* rubidium sodium hydride RbNa2H3 (space group Immm, no. 71), uniaxial strain ∥ [001]: -0.75%: r²SCAN0 atomic volume 18.1 Å3/atom
* intermetallic MnCuAl (space group P4/nmm, no. 129): r²SCAN atomic volume 11.7 Å3/atom